Formula & System & Method & Remark & Average metal–oxygen bond distance for O bonded to 2 cations on the side with the lower vacuum level [Å] & Mean net Bader charge of O with 2 nearest-neighbor cations at the face with the lower E_vac [e] & Average metal–oxygen bond distance for O bonded to 4 cations on the side with the lower vacuum level [Å] & Mean net Bader charge of O with 4 nearest-neighbor cations at the face with the lower E_vac [e] & Mean bond length of peroxide O bound to 2 cations (at the face with the lower vacuum level) [Å] & Mean Bader charge of peroxide O bound to 2 cations (at the face with the lower vacuum level) [e] \\
\hline
isolated slab with 6 metal-atom layers built from bulk P42/nmc Hf0.5Zr0.5O2 in the (110) orientation & hkl for a 3.6 × 3.6 × 5.2 Å cell, Hf/Zr planes alternating, +1 O (peroxide) per face per 26 Å² & r2SCAN+rVV10 & not checked against measurements; it may have no barrier to the lower form; only metastable & 2.03 & -1.24 & 2.24 & -1.34 & 2.22 & -0.69 \\